First-principles data

- Ni2Al [P-3m1], -1% biaxial strain in the (11-20) plane: DFT-LDA mean atomic volume 10.7 A^3/atom
- Cd3MnTe4 [Pmm2], biaxially strained by +3% in the (001) plane: r²SCAN lattice parameter a 4.733 Å, length of lattice vector b 9.473 Å, c-axis length 6.214 Å, ρ_calc 5.379 g/cm3, average nearest-neighbor distance 2.806 Å, d_min(Te–first shell) 2.758 Å